Computed values

| formula | system | method | remark | result |
|---|---|---|---|---|
| hydroxylated monoclinic HfO2 (-111) facet with 2.3 terminal OH and 2.3 μ-OH groups per nm² | Ta atom (in C8H24N4Ta; bonded to 4 N, and to 2 O of the surface) of the adsorbed product of the step O-H* + Ta(NMe2)5 → O-Ta(NMe2)4* + HNMe2, surface concentration Γ = 0.76 nm⁻² | r²SCAN ΔSCF on r²SCAN+rVV10 geometries | its lab check passed, but had no case like this; its calibration, in a metal, may not carry over; the product may have lower forms; less sure for a transition metal in a compound | Ta 4f7/2 core-level binding energy (CLBE, from the surface's pre-adsorption vacuum level, aligned to one measured peak) 30.17 eV |
| a-SiO2 with 4.1 surface OH sites per nm² | band of the Si-O stretch of OH bonded to Si (mixed with the bend of OH bonded to Si; the 3rd highest in wavenumber of 3 such; one mode per cell) at the reacting site after the step O-H* + O-Ru(C5H5)* → (O)2Ru* + CpH (earlier: RuCp2 binds at O-H and loses Cp as CpH), simulation cell of 1.5 nm² | PBEsol | such values missed their lab check in r2SCAN+rVV10; one small patch, and a learned potential made the glass; the product may have lower forms | harmonic wavenumber 870 cm-1 |